At the r2SCAN level, Mn substituting for Si at the (113) twin boundary in C54 TiSi2 (substituting on the most compressed Si site, one solute atom per 0.72 nm², with a the shortest axis and c the longest) (remark: not checked against measurements) shows a segregation energy from substitutional solution in the TiSi₂ bulk (negative when the solute is bound) of -0.42 eV.